Computed values

At the r2SCAN with the gap of HSE06, with independent particles level, InTi<sub>2</sub>O<sub>5</sub> (space group C2/m, #12) (gap: HSE06, wavelength: 250, period: 100, width: 30, height: 150) shows a 250 nm refractive index (RI) of the film of 2.79 and an extinction coefficient k of the film at 250 nm of 1.22.